First-principles data

PBEsol+DMFT predicts that intermetallic TiVW (P4/nmm) has a largest long-lived d-shell local moment in the paramagnetic state of 0.241 Bohr magnetons, a largest unscreened (instantaneous) d-shell local moment of 1.843 Bohr magnetons and a quasiparticle mass enhancement of 1.175.

PBEsol+DMFT gives HfCrC (hafnium chromium carbide) (P3m1) a largest long-lived d-shell local moment in the paramagnetic state of 0.908 Bohr magnetons, a largest unscreened (instantaneous) d-shell local moment of 2.182 Bohr magnetons and a quasiparticle mass enhancement of 1.786.

PBEsol+DMFT gives Cs2NaRhF6 (Fm-3m) a largest long-lived d-shell local moment in the paramagnetic state of 0.018 Bohr magnetons and a largest unscreened (instantaneous) d-shell local moment of 0.790 Bohr magnetons.

PBEsol+DMFT gives Ti2TaAl5 (Pmmm) a largest long-lived d-shell local moment in the paramagnetic state of 0.084 Bohr magnetons, a largest unscreened (instantaneous) d-shell local moment of 1.629 Bohr magnetons and a quasiparticle mass enhancement of 1.096.